Computed values

4H-SiC, Si–Si complex (SiC–SiC), 4H polytype, charge +2, Cs symmetry, local vibrational mode: the 2nd highest of 3, mostly of atoms other than the defect's Si, in a phonon gap
functional: DFT-r2SCAN
remark: its lab check passed, but had no case like this
mode frequency (harmonic): 664 1/cm
ω$_{harm}$ (defect ²⁸Si → ³⁰Si): 662 1/cm

wurtzite GaN (P63mc), F on N's site next to In on Ga's site, charge +2, Cs symmetry, atom: the defect's F, with 3 Ga and 1 In as neighbours
functional: HSE06 at r²SCAN's lattice
highest single-atom vibrational wavenumber in a 72-site cell with one k-point and all other atoms frozen: 295 1/cm

ZnInGaO$_4$ (R3m), substitutional Ir impurity at the Zn site (IrZn), ordered approximant, 1e20 defects/cc, each with charge +3, excl. free-carrier scattering, directional avg.
functional: PBEsol (partly with r²SCAN force constants) + T-matrix and Boltzmann transport
remark: the same calculation in r2SCAN missed its lab check on dopants that give free carriers; the defect's scattering is probably a little low; the real, disordered material conducts heat much less well; probably a little high, from the phonon mesh
relative decrease in lattice thermal conductivity κ$_L$ at room temperature: 32 %
1/κ$_{defective}$ − 1/κ$_{pristine}$ at room temperature: 21 m K/kW

NO on Ir(111) with 7.8 preadsorbed Cl atoms per nm², cell cross-section 1.03 nm^2
functional: rev-vdW-DF2
remark: the layer rearranges into a higher form than its reference, and a lower one may exist; the search may have missed a lower arrangement of the layer
net charge of the adsorbed species by Bader analysis: -0.10 e
adsorption-induced work function shift Δφ: -0.15 eV
ω$_{max}$ of the adsorbate (harmonic): 1872 1/cm